[MACE-MPA-0 (machine-learned potential)] Sn4Cu2Ni (R-3m, #166): Hill shear modulus = 27.08 GPa, Young's modulus (Voigt–Reuss–Hill average) = 72.12 GPa, single-crystal elastic constant C11 = 102.4 GPa, single-crystal elastic constant C12 = 57.87 GPa, single-crystal elastic constant C13 = 53.07 GPa, single-crystal elastic constant C33 = 110.5 GPa
[PBEsol] Co5Al (P4/mmm): D(E) averaged from about 0.2 eV below to about 0.2 eV above EF = 1.191 states/eV per atom, spin polarization P close to the Fermi level = -70.10 %, largest local spin magnetic moment μ_spin = 1.790 μB
[MACE-MPA-0 (machine-learned potential)] TaAsTe (P4/nmm, #129): single-crystal elastic constant C44 = 3.15 GPa, Poisson's ratio (Hill) = 0.324
[r2SCAN] Cu4NiU (F-43m, #216): bulk modulus = 164 GPa
[r2SCAN] MgBe2Zn2S5 (R3m), -3% biaxial strain in the (10-10) plane, other dimensions held: harmonic mean of the directional hole effective masses = 0.560 m_0, E(ε) − E(0) = 21.82 meV/atom, average of the two in-plane principal stresses (tension taken as positive) = -6.709 GPa
[PBEsol] VTiTaO6 (P42nm): volume = 10.7 Å^3/atom
[r2SCAN] GaAg3Sr (I4mm, #107), using the SrZn3Ga cell parameters: D(E) averaged from about 0.2 eV below to about 0.2 eV above EF = 0.432 states/eV per atom
[r2SCAN] Fe2MnB2 (P4/mbm) (remark: doubtful): E_f = -0.27 eV atom⁻¹
[r2SCAN+rVV10] ordered Ba0.5Sr0.5Tl2Se2 (P2/m, #10): CBM effective mass = 0.45 m_0
[PBEsol] SnCd4Te5 (I4/mmm, #139): D(E) averaged from about 0.2 eV below to about 0.2 eV above EF = 0.319 states/eV per atom
[MACE-MPA-0 (machine-learned potential)] Al4CuCo2Mo (R-3m, #166): Hill shear modulus = 58.80 GPa, Young's modulus (Voigt–Reuss–Hill average) = 157.9 GPa, single-crystal elastic constant C11 = 257.1 GPa, single-crystal elastic constant C12 = 125.4 GPa, single-crystal elastic constant C13 = 110.2 GPa, single-crystal elastic constant C33 = 297.6 GPa
[r2SCAN] Ni7PdGe4 (P-3m1, #164): volume = 12.0 Å^3/atom
[r2SCAN] Sc2CuAgO4 (C2/m), at 3 GPa: volume = 13.1 Å^3/atom
[SevenNet-0 (machine-learned potential)] NiTaTiGe5 (P4/mmm, #123): E_f = -0.12 eV atom⁻¹
[HSE06] TiV2Ag2Se6 (P-31m, #162): computed energy band gap = 0.00 eV
[r2SCAN] LaPo (Fm-3m): density = 7.867 g/cc
[PBEsol] GaCuPdLa (R3m, #160) (remark: without LO-TO splitting): highest phonon wavenumber at q = 0 (without LO–TO splitting) = 209 cm-1
[SG4] Ga4Ti2Hf (Immm, #71): D(E) averaged from about 0.2 eV below to about 0.2 eV above EF = 0.457 states/eV per atom
[ωB97X] Ca2GaO3Br (P4/nmm), at 9 GPa: computed Eg (direct) = 10.49 eV
[PBEsol] CaC4O4 (I41/amd) (remark: doubtful): harmonic mean of the directional hole effective masses = 2.852 m_0
[HSE06] HgSe (I4/mmm, #139): computed energy band gap = 0.00 eV; vs measured: HgSe (F-43m): band gap 0.0 eV (zero-gap material)
[LDA] PbMoF6 (Fm-3m): magnetic moment per atom = 0.25 μB per atom
[GFN1-xTB (tight binding)] SnSi6C7 (Imm2, #44): computed Eg (direct) = 1.872 eV
[rSCAN] HfCuSn (Pnma): D(E) averaged from about 0.4 eV below to about 0.4 eV above EF = 0.377 states/eV per atom
[LDA] GaZnY (P63/mmc, #194): D(E) averaged from about 0.2 eV below to about 0.2 eV above EF = 0.462 states/eV per atom
[optB88-vdW] ordered W0.5Mo0.5S2 (Cmm2, #35): volume = 18.7 Å^3/atom
[HSE06] Al2Ba2O5 (Immm, #71): computed Eg (direct) = 3.863 eV
[PBEsol] Zn5NiTi2 (I4/mmm, #139), (110)-plane biaxial strain: +0.5%: volume = 13.7 Å^3/atom
[r2SCAN] ZrAl3-type Pd3Mn, (100) plane strained biaxially by +2%, remaining dimensions unchanged: mean distance to the closest neighbouring atom = 2.786 angstrom, smallest first-neighbour distance of manganese = 2.775 angstrom, maximum distance from Mn to its first-shell neighbors = 2.841 angstrom
[HSE06] Al4CO4 (Cmc21, #36), under +6.75% shear between [010] and [100]: mean distance to the closest neighbouring atom = 1.797 angstrom, smallest first-neighbour distance of aluminum = 1.749 angstrom, maximum distance from Al to its first-shell neighbors = 1.955 angstrom
[PBEsol] ReNaO4 (I41/amd, #141): lowest zone-center optical phonon frequency (negative if imaginary) = -58.46 cm-1, relative permittivity εr (electronic contribution, averaged over directions) = 2.516, directionally averaged long-wavelength refractive index = 1.586, optical birefringence (extraordinary minus ordinary) = 0.016
[HSEsol] AgGdMg2 (I4/mmm, #139): magnetic moment per atom = 0.00 μB per atom